Simulation summary

PBEsol gives CdZnSeTe (R3m) (uniaxial strain ε = +0.5% along [1-100]) a lowest ω_opt(Γ) (< 0 if imaginary) of 38.10 cm^-1.
SevenNet-l3i5 (machine-learned potential) predicts that Al2S3 (R-3c) ((0001)-plane biaxial strain: +3%, cell clamped out of plane) has a lowest ω_opt(Γ) (< 0 if imaginary) of 156.3 cm^-1.
LDA predicts that 2H-CuAlO2 (P63/mmc) has a lowest ω_opt(Γ) (< 0 if imaginary) of 76.24 cm^-1.
GFN1-xTB (tight binding) gives CoNiSi4 (P4/mmm) (-1% uniaxial strain along [001]) a lowest ω_opt(Γ) (< 0 if imaginary) of -47.65 cm^-1.
PBEsol gives PbSi2C3 (P3m1) (pressurized to 6 GPa) a lowest ω_opt(Γ) (< 0 if imaginary) of 101.0 cm^-1.
MACE-MPA-0+D3(BJ) (machine-learned potential) predicts that La2YAlO6 (P3m1) has a lowest ω_opt(Γ) (< 0 if imaginary) of -223.2 cm^-1.
LDA gives InAl2P2As (P3m1) a lowest ω_opt(Γ) (< 0 if imaginary) of 56.05 cm^-1.
PET-OMat-S (machine-learned potential) gives MgO (P42/mnm) (in the unit cell of ZnO) a lowest ω_opt(Γ) (< 0 if imaginary) of 106.7 cm^-1.
EAM (force field) predicts that WMo (Cmme) (+1.6% biaxial strain in the (001) plane, other dimensions held) has a lowest ω_opt(Γ) (< 0 if imaginary) of 100.7 cm^-1.
PET-OMat-S (machine-learned potential) predicts that Mn2Fe2PdNi3 (P4mm) has a lowest ω_opt(Γ) (< 0 if imaginary) of 73.61 cm^-1.
PET-OMAD-S (machine-learned potential) gives NbTiN2 (R3m) a lowest ω_opt(Γ) (< 0 if imaginary) of 118.3 cm^-1.
r2SCAN predicts that Mg3P2 (Pn-3m) has a lowest ω_opt(Γ) (< 0 if imaginary) of 36.17 cm^-1.
MACE-MPA-0 (machine-learned potential) gives trigonal BaSi2 (P-3m1) a lowest ω_opt(Γ) (< 0 if imaginary) of 131.7 cm^-1.
PET-OMat-S (machine-learned potential) gives Ge2Ga2Te5 (Cm) a lowest ω_opt(Γ) (< 0 if imaginary) of -73.37 cm^-1.
LDA gives 1T-TaSe2 a lowest ω_opt(Γ) (< 0 if imaginary) of 159.4 cm^-1.
MACE-MPA-0 (machine-learned potential) predicts that Mn2AlB (Pmn21) has a lowest ω_opt(Γ) (< 0 if imaginary) of 108.0 cm^-1.
PBEsol predicts that Ga5AlP6 (C222) (+1.2% (001) biaxial strain) has a lowest ω_opt(Γ) (< 0 if imaginary) of 95.67 cm^-1, a direction-averaged optical dielectric constant of 10.33 and a directionally averaged long-wavelength refractive index of 3.213.
SevenNet-l3i5 (machine-learned potential) gives VGeO4 (Cmmm) a lowest ω_opt(Γ) (< 0 if imaginary) of 161.7 cm^-1.
GFN1-xTB (tight binding) predicts that Mo4S3Se4Te (P3m1) (remark: doubtful: it relaxed to a cell whose proportions differ from the given one's by over 8%) has a lowest ω_opt(Γ) (< 0 if imaginary) of 12.98 cm^-1.
PBE+D3(BJ) gives WMoS4 (P-6m2) a lowest ω_opt(Γ) (< 0 if imaginary) of 33.16 cm^-1.
PET-OMAD-S (machine-learned potential) gives Ga2AlBAs4 (P3m1) (-4.5% uniaxial strain along [1-100], other dimensions held) a lowest ω_opt(Γ) (< 0 if imaginary) of 43.37 cm^-1.
PBEsol predicts that GaInO3 (R32) has a lowest ω_opt(Γ) (< 0 if imaginary) of 129.5 cm^-1, a direction-averaged optical dielectric constant of 4.782 and a directionally averaged long-wavelength refractive index of 2.187.
PET-OMat-S (machine-learned potential) predicts that Re6SiGeC2 (P4/mmm) has a lowest ω_opt(Γ) (< 0 if imaginary) of -141.6 cm^-1.
SevenNet-l3i5 (machine-learned potential) predicts that ZnO (P42/mnm) (at 4.5 GPa) has a lowest ω_opt(Γ) (< 0 if imaginary) of 34.29 cm^-1.